SevenNet-l3i5 (machine-learned potential) predicts that a neutral N vacancy defect in Ni2SrSi2N (space group I4/mmm) (30-atom supercell, referenced to the pure elements) has an E_f of 1.54 eV.
LDA predicts that a neutral Ga-on-Co antisite defect (next to 4 Ga and 4 Zn) in Ga3ZnCo4 (space group P4/mmm) (32-atom supercell, referenced to the pure elements) (remark: doubtful: it includes the strain energy of another functional's geometry) has an E_f of 1.12 eV.